[r²SCAN] ordered CaAu2In0.5Al1.5 in P-4m2: unscreened plasma energy of free electrons = 5.29 eV, least unscreened plasma energy over polarisations = 3.07 eV, lowest plasmon = 8.26 eV, plasmonic quality −ε1/ε2 at 633 nm = 0.68, sunlight absorbed by an opaque piece = 28 %, daylight through a 10 nm film = 27 %